Simulation summary

Crystal & System & Theory & Remark & Result \\
\hline
amorphous InGaZnO_x (In/Ga/Zn molar ratio 2/2/1) & O atom (bonded to 3 In and 1 Ga; 3.73 Å from the defect) at interstitial H (charge -1; as a hydroxyl; nearest metals Zn at 2.4 Å, Zn at 2.5 Å, In at 2.8 Å, In at 2.9 Å and In at 2.9 Å) & r2SCAN & not checked against measurements; a learned potential made the glass; metals trap two of the electrons, and in HSE06 such forms are almost never as stable as charge +1; includes a lasting rearrangement of the glass; without the cell's charged background, about 0.2 eV higher per unit of positive charge; with the core hole its sign may differ & initial-state O 1s binding-energy shift (relative to its element's mean in the defect-free film) 0.23 eV; initial-state O 1s binding-energy shift (relative to the same atom without the defect) 0.00 eV \\
Hf(NH)Cl$_3$(ad) → Hf(HCl)NCl$_2$(ad) on HfN(100) (Hf/N-terminated) & - & harmonic transition-state theory on optB88-vdW//rev-vdW-DF2 & the same calculation in rev-vdW-DF2 missed its lab check on barriers; the program warned about an electronic state; probably too high; no saddle, and the path may rise further & log10 of the forward rate constant in s⁻¹ (200 °C) -19.3; log10 of the forward rate constant in s⁻¹ (300 °C) -13.5; log10 of the forward rate constant in s⁻¹ (400 °C) -9.4 \\
amorphous SiO$_2$ with a surface OH concentration of 4.1 × 10¹⁴ cm⁻² & etch step (*O)2SiF(OH) + HF(g) → (*O)SiF2(OH) + *OH (HF breaking the Si-O back bond), initial Si site coordination: 1 F at 1.59 Å + 3 O at 1.59/1.61/1.63 Å, A$_{cell}$ = 1.45 nm² & ωB97M-V//r²SCAN+rVV10 with a CCSD(T) cluster correction & r2SCAN+rVV10 missed its lab check on barriers; a higher saddle may lie on the way; one patch of a glass that a learned potential made; one site of one small amorphous model; the reference surface relaxed to a lower form; the surface is metastable, as it has a lower form & activation barrier (from the adsorbed state) 1.27 eV; transition-state energy (relative to the separated reactants) 0.58 eV; reverse barrier 0.92 eV \\
gas-phase ion-pair formation e⁻ + TaF5(OMe2) → TaF4(OMe2)⁺ + F⁻ + e⁻ & - & B2GP-PLYP-D3(BJ)//ωB97X-D3(BJ) & not checked against measurements & thermochemical threshold energy at 0 K 9.18 eV \\